First-principles data

compound; space group; system; theory; remark; result
CaNi2Ga2; I4/mmm; neutral V_Ga defect, 25-atom cell, from the pure elements; HSE06; doubtful: it includes the strain energy of another functional's geometry; defect formation energy 1.86 eV
EuCa2Sn4; Immm; -; r2SCAN; -; net magnetic moment μ 1.01 μ_B/atom